DFT results

reactant complex of the gas-phase reaction Hf(CH3O)3Cp + Si(O)(OSiH3)2 → Hf(OSi(OCH3)(OSiH3)2)(CH3O)2Cp, singlet; second reactant: a molecular model of a silanone, which is an Si=O; surface modeled: silica by ωB97X-D3(BJ) => entropy change from the isolated reactants at 298 K and 1 bar -230.0 J/(mol K), Hf–O distance for the extra bond between the two reactants 2.27 Å, MBO(Hf–O) for the additional bond between reactants 1 and 2 0.33, Hirshfeld partial charge summed over the first reactant's atoms 0.35 e
amorphous SiO2 surface model (OH coverage = 4.1 nm⁻²), band of the Si-O stretch of OH bonded to Si (mixed with the bend of OH bonded to Si; the higher in wavenumber of 2 such; one mode per cell) at the reacting site before the step O-H* + O-SiH3* → (O)2SiH2* + H2 (earlier: SiH3(NiPr2) binds at O-H and loses NiPr2 as HNiPr2), cell covering 1.5 square nanometres by PBEsol (remark: one small patch, and a learned potential made the glass) => mean length of the bonds involved in the stretch 1.604 Å